formula & case & functional & remark & ¹⁷O quadrupole coupling constant (C_Q) [MHz] & η_Q \\
\hline
amorphous InGaZnO4 (cooled at 3 K/ps) & O atom (neighbours Zn at 1.84 Å (which has 4 O), Zn at 1.91 Å (4 O), In at 2.03 Å (5 O); 2.3 Å from the defect) at an O vacancy holding one H (charge -1; as H on metal; the missing O was bonded to 2 In and 1 Zn; nearest metals In at 1.8 Å, In at 1.8 Å, Zn at 2.0 Å, Ga at 3.0 Å and Ga at 3.4 Å) & LAK on r2SCAN geometries & such values missed their lab check; a learned potential made the glass; metals trap two of the electrons, and in HSE06 such forms are almost never as stable as charge +1 & 4.59 & 0.39 \\